First-principles data

With r2SCAN on r2SCAN+rVV10 geometries, we obtain for the adsorbed product of the step O-HfBr3* + H2O → O-HfBr2(OH)* + HBr (earlier: HfBr4 binds at O-H and loses Br as HBr) on α-cristobalite SiO2(101) slab with single (Q3) silanols at a coverage of 4.9 nm⁻² (surface concentration Γ = 0.61 nm⁻²) (remark: the product may have lower forms) a ΔE_vac (adsorbate-covered minus adsorbate-free surface) of 0.54 eV.